1. Al₂BAs₃, slab model of the (010) surface, around 11 Å in thickness, indices relative to the ordered structure's axes: r2SCAN+D3(BJ) E_vac − E_VBM 4.84 eV
2. In₂Ga₃As₄Sb (I4̄m2, #119), (100) slab, 4.2 Å thick: DFT (PBEsol) surface formation energy 0.47 J/m^2
3. MgHfNi (P6̄2m, #189): PBEsol+DMFT largest long-lived d-shell local moment in the paramagnetic state 0.041 μB, max. instantaneous d moment 1.031 μB, mass enhancement m*/m 1.060
4. Sr₄AuGa (P4/mmm, #123), (110) slab, 5.4 Å thick: PET-OMat-S (machine-learned potential) surface formation energy 0.35 J/m^2
5. Mg₂Cu₃P (P6₃/mmc, #194), (101̄0) slab, 8.6 Å thick: DFT (r2SCAN) average nearest-neighbor distance 2.503 angstrom, film thickness (nucleus to nucleus) 7.269 angstrom, shortest nearest-neighbor distance 2.323 angstrom
6. LiCaGaF₆ (P312, #149): PET-MAD-S 1.6+D3(BJ) (machine-learned potential) compression modulus 73 GPa
7. Ba3ScHf2O9 (P-3m1): r2SCAN+D3(BJ)-ATM+SOC density of states within about 0.4 eV of the Fermi energy 0.618 states/eV per atom
8. Ta₂MoGe₂Si₄ (C2, #5), (001) slab, 13.2 Å thick: r2SCAN+SOC (remark: doubtful: it includes the strain energy of another functional's geometry) surface formation energy 1.98 J/m^2
9. PtPd₃P (C2/m, #12): vdW-DF (remark: doubtful: it includes the strain energy of another functional's geometry) enthalpy of formation -0.24 eV/atom
10. K2Te3 (Pnma): DFT (r2SCAN) calculated maximum bandgap in the neighbourhood of the Fermi energy 0.869 eV, calculated HOMO-LUMO energy gap ΔE_HL 0.869 eV
11. Ba₂Cu₂O₃ (C2/m, #12): r2SCAN+D4 (remark: doubtful) hole effective mass (harmonic mean over directions) 3.897 m₀
12. ScIrSn (P6̄2m, #189), (101̄0) slab, 19.5 Å thick: hybrid DFT (HSE06) calculated E_g 0.00 eV
13. CaPS₃ (P2₁/c, #14), O-for-S substitution (OS) (site 3 of 3), 1/24 substitution: DFT (r2SCAN) calculated maximum bandgap in the neighbourhood of the Fermi energy 3.540 eV, calculated HOMO-LUMO energy gap ΔE_HL 3.540 eV
14. Ce₂Pd₂Cd (P4/mbm, #127): PBEsol+SOC density of states within about 0.2 eV of the Fermi energy 2.979 states/eV per atom, largest single-site spin moment (m_max) 0.456 μB, largest single-atom μ_orb (magnitude) 0.507 μB
15. delafossite YbAgO₂, neutral O self-interstitial (Oᵢ), pure-element reservoirs, 28-atom supercell: MACE-MPA-0 (machine-learned potential) defect formation energy -0.16 eV
16. Mg₂YPt₉ (P4/mmm, #123): TM density of states within about 0.4 eV of the Fermi energy 0.761 states/eV per atom
17. MgYPd₂ (P4/mmm, #123), Pb-for-Mg substitution (PbMg), 1/8 substitution: r2SCAN+SOC (remark: doubtful: it includes the strain energy of another functional's geometry) ΔE_sub 0.84 eV
18. Li₂BrI (Cm, #8), Se-for-Br substitution (SeBr) (site 1 of 2), 1/12 substitution: PBE0 calculated maximum bandgap in the neighbourhood of the Fermi energy 3.355 eV, calculated HOMO-LUMO energy gap ΔE_HL 2.400 eV, net spin magnetization integrated over the cell 1 μB, largest single-site spin moment (m_max) 0.575 μB
19. Mg₃Pd₄Al₂ (P3̄m1, #164), (101̄0) slab, 11.3 Å thick: SevenNet-0 (machine-learned potential) surface formation energy 1.16 J/m^2
20. strontium nickelate (Pnma, #62), (001) slab, 10.7 Å thick: hybrid DFT (HSE06) (remark: doubtful: it includes the strain energy of another functional's geometry) surface formation energy 0.77 J/m^2
21. HgZn₂STe₂ (P3m1, #156), neutral antisite S on the Te sublattice (STe) (next to 3 Hg and 1 Zn), 24-atom supercell: TASK calculated maximum bandgap in the neighbourhood of the Fermi energy 0.908 eV, calculated HOMO-LUMO energy gap ΔE_HL 0.908 eV
22. Sn4S3Se3Te2 (Pm), neutral Sn vacancy (next to 2 S and 4 Se), 24-atom cell, from the pure elements: DFT (r2SCAN) (remark: doubtful: it includes the strain energy of another functional's geometry) defect formation energy 3.35 eV
23. Y₂GaTe (Cmcm, #63), (001) slab, 10.3 Å thick: MS-PBEl density of states within about 0.2 eV of the Fermi energy 0.688 states/eV per atom
24. β-molybdenum digermanide (I4/mmm, #139), Au-for-Ge substitution (AuGe), 1/18 substitution: DFT (r2SCAN) ΔE_sub 1.81 eV